- slab model of the orthorhombic Pca21 HfO2 (100) surface (free-standing, 6 cation layers), polar axis c, 1×2 cell, bare, doped with 2 In for Hf and 1 O vacancy per 51 Å² cell, dopants in the outermost cation layer: r2SCAN on r2SCAN+rVV10 geometries (remark: the same calculation in r2SCAN+rVV10 missed its lab check; the doped film is only metastable; the doped film is only metastable with the dopants in the middle; includes a rearrangement of a face with the dopants in the middle) segregation energy from the film's middle (negative if favorable) -0.662 eV per In
- unsupported (101) nanosheet comprising 6 cationic layers of t-ZrO2 (P42/nmc), indexed on a 3.6 × 3.6 × 5.2 Å cell, bare, doped with 2 In for Zr and 1 O vacancy per 45 Å² cell, dopants in the second cation layer: r2SCAN+rVV10 (remark: this method missed its lab check; the doped film is only metastable with the dopants in the middle; includes a rearrangement of a face with the dopants in the middle) segregation energy from the film's middle (negative if favorable) -0.429 eV per In
- a free-standing (0001) film of 7 cation layers cut from wurtzite (P63mc) AlN, 2×2 cell, with 3 × (OH⁻ added on the positive face and H⁺ added on the negative face), doped with 1 In for Al per 33 Å² cell, dopants in the outermost cation layer at the polarization's negative face: r2SCAN+rVV10 (remark: this method missed its lab check) segregation energy from the film's middle (negative if favorable) -0.045 eV per In